We ran r2SCAN on NiY6Ge2 in P-62m and found that its theoretical density is 5.417 g/cm3, its average distance from each atom to its closest neighbor is 3.009 Å, its lattice parameter along the a axis is 7.855 Å, its lattice parameter c is 4.230 Å and its mean Ge–neighbor distance (9 nearest neighbors) is 3.121 Å.

When a neutral Ru vacancy (V_Ru) in RuMgLi2O4 in P2/m (32-atom cell) is calculated with HSE12s, the calculated largest E_g near the Fermi energy is 0.956 eV, the calculated HOMO-LUMO energy gap ΔE_HL is 0.175 eV, the net μ_spin per cell is 8 μB and the largest on-site spin moment is 1.991 μB.

When a (100) surface slab of GaAg2BaGe (about 9 Å thick (on the ordered crystal's own axes), with Au for the outermost Ag) is calculated with HSE06, the calculated band-gap energy is 0.00 eV.

We ran optPBE-vdW on W2LuYN6 in C2/c and found that its m_h* (harmonic average over directions) is 0.932 m0.

We ran HSE06 on a Sn dopant on a Mn site (Sn_Mn) in AlMn in Pm-3m (1 in 16) and found that its ΔE_sub is 2.16 eV.

When a Zr dopant on a La site (Zr_La) (site 1 of 2) in AlLaGe in P6_3/mmc (1 in 12) is calculated with vdW-DF3-opt2, the ΔE_sub is 1.48 eV.

When Co substituting for Fe (site 4 of 4) in Fe4PtPd2Ni3 in P4mm (12.5% Co) is calculated with BEEF-vdW, the near-Fermi-level density of states (DOS, window half-width ≈ 0.4 eV) is 0.911 states/eV per atom, the near-E_F spin polarization is -51.80 %, the net μ_spin per cell is 26.51 μB and the largest on-site spin moment is 2.810 μB.

We ran r2SCAN on a Cd dopant on a La site (Cd_La) in orthorhombic TiLaO3 in Pnma (25% Cd) and found that its lattice parameter along the a axis is 5.518 Å, its b is 7.877 Å, its lattice parameter c is 5.517 Å, its average distance from the impurity site to the 8 nearest atoms is 2.602 Å and its volume change per atom is -2.372 %.